First-principles data

With B2GP-PLYP-D3(BJ)//ωB97X-D3(BJ), we obtain for gaseous Si(CH2Ph)F3 (name: (benzyl)trifluorosilane) (remark: not checked against measurements; the ion is at best metastable) an anion VDE of 1.43 eV.